{"formula": "amorphous In-Zn oxide (In:Zn = 1:2)", "case": "Zn atom (neighbours O at 1.96, 1.97, 2.10 and 2.11 Å; H at 1.74 Å; nearest metal Zn at 2.93 Å; 1.74 Å from the defect) at interstitial H (charge 0; as H on metal; nearest metals Zn at 1.7 Å, Zn at 1.8 Å, In at 2.3 Å, In at 2.7 Å and Zn at 3.5 Å)", "xc": "HSE06 on r2SCAN geometries", "remark": "a learned potential made the glass; the isotropic part lacks core polarization; this form is never the stable one in HSE06", "isotropic ⁶⁷Zn hyperfine coupling [MHz]": 3.9, "principal ⁶⁷Zn hyperfine value (smallest in size) [MHz]": -3.5, "principal ⁶⁷Zn hyperfine value (middle in size) [MHz]": -4.9, "principal ⁶⁷Zn hyperfine value (largest in size) [MHz]": 20.0}
{"formula": "amorphous oxide with a metal composition of In:Ga:Zn = 1:1:4", "case": "Zn atom (neighbours O at 1.98, 1.98 and 1.99 Å; nearest metal Ga at 2.90 Å; 1.92 Å from the defect) at an O vacancy holding one H (charge 0; as H on metal; the missing O was bonded to 1 Ga and 2 Zn; nearest metals Ga at 1.8 Å, Zn at 1.9 Å, Zn at 2.1 Å, Zn at 3.2 Å and Zn at 3.2 Å)", "xc": "r2SCAN meta-GGA", "remark": "not checked against measurements; a learned potential made the glass; the isotropic part lacks core polarization; this form is never the stable one in HSE06", "isotropic ⁶⁷Zn hyperfine coupling [MHz]": 108, "principal ⁶⁷Zn hyperfine value (smallest in size) [MHz]": 100, "principal ⁶⁷Zn hyperfine value (middle in size) [MHz]": 103, "principal ⁶⁷Zn hyperfine value (largest in size) [MHz]": 120}